{"compound": "Pt2NiGe2", "space_group": "Amm2", "method": "MACE-MPA-0 (machine-learned potential)", "remark": "without LO-TO splitting", "ω_max(Γ) [cm^-1]": 230}
{"compound": "NbSi", "space_group": "Cmmm", "method": "r2SCAN", "remark": "without LO-TO splitting", "ω_max(Γ) [cm^-1]": 410}